| compound | symmetry | system | experimental value | theory | result |
|---|---|---|---|---|---|
| Sn2ZrHfO6 | P4/mmm | - | - | PBE | lowest zone-center optical phonon frequency (negative if imaginary) -172.2 cm^-1 |
| ScInGa2Se6 | P-3m1 | - | - | SevenNet-l3i5 (machine-learned potential) | lowest zone-center optical phonon frequency (negative if imaginary) 11.98 cm^-1 |
| willemite-II Si3N4 | I-43d | at 12 GPa | Si3N4 (phase not stated) at ambient pressure: electronic permittivity = 4 | PBEsol | lowest zone-center optical phonon frequency (negative if imaginary) 268.9 cm^-1; average ε_∞ 4.665 |
| MnRhNiGe | F-43m | - | - | RPBE | lowest zone-center optical phonon frequency (negative if imaginary) 141.9 cm^-1 |
| LiC6 | P6/mmm | +1.5% biaxial strain in the (0001) plane | - | GFN1-xTB (tight binding) | lowest zone-center optical phonon frequency (negative if imaginary) 191.8 cm^-1 |
| Ti2SiGe | Pmmm | - | - | LDA | lowest zone-center optical phonon frequency (negative if imaginary) 81.69 cm^-1 |
| Pb2ScBiO6 | P4/mmm | - | - | MACE-MPA-0 (machine-learned potential) | lowest zone-center optical phonon frequency (negative if imaginary) -114.1 cm^-1 |
| CrHfN2 | P4/mmm | - | - | PET-OMat-S (machine-learned potential) | lowest zone-center optical phonon frequency (negative if imaginary) 115.8 cm^-1 |
| HfZrGe2O8 | P-4m2 | - | - | MACE-MPA-0 (machine-learned potential) | lowest zone-center optical phonon frequency (negative if imaginary) 60.64 cm^-1 |
| HfZrTi2O8 | P422 | - | - | PBEsol | lowest zone-center optical phonon frequency (negative if imaginary) 117.3 cm^-1 |
| LaAgOSe | P3m1 | at the lattice parameters of LaAgOTe | - | SevenNet-l3i5+D3(BJ) (machine-learned potential) | lowest zone-center optical phonon frequency (negative if imaginary) 40.67 cm^-1 |
| Ge7Si | Amm2 | - | - | PBE | lowest zone-center optical phonon frequency (negative if imaginary) 59.13 cm^-1 |
| MnCoB2 | P21/m | - | - | PET-OMat-S (machine-learned potential) | lowest zone-center optical phonon frequency (negative if imaginary) 192.4 cm^-1 |
| Ga4AlAsPSb3 | Cm | - | - | PET-MAD-S 1.6+D3(BJ) (machine-learned potential) | lowest zone-center optical phonon frequency (negative if imaginary) 55.38 cm^-1 |
| Na3Cl2I | P-3m1 | - | - | PET-MAD-S 1.6 (machine-learned potential) | lowest zone-center optical phonon frequency (negative if imaginary) 65.42 cm^-1 |
| LaCu2Si | R-3m | - | - | PET-OMat-S (machine-learned potential) | lowest zone-center optical phonon frequency (negative if imaginary) 105.9 cm^-1 |